Simulation summary

compound & space group & method & shear elastic modulus [GPa] & Young's modulus [GPa] \\
\hline
AgAlCuGaS4 & I-4 & r2SCAN+rVV10 & 27 & 74 \\
CdMgTe2 & P-4m2 & r2SCAN+rVV10 & 13 & 36 \\
GeMg5Y & I4/mmm & r2SCAN & 27 & 69 \\
AsBFe2Mn2Sb & P4/m & r2SCAN & 61 & 154 \\